Calculated properties

RbNaMg2Bi2 (P4mm) by DFT-r2SCAN → formation enthalpy -0.56 eV per atom
ZrPdSi (F-43m) by DFT (LDA) → formation enthalpy -0.84 eV per atom
Sn3Pb2Si3 (P3m1) by r²SCAN+rVV10 → formation enthalpy 0.28 eV per atom
MgSn (Pm-3m) by DFT-PBEsol → formation enthalpy -0.13 eV per atom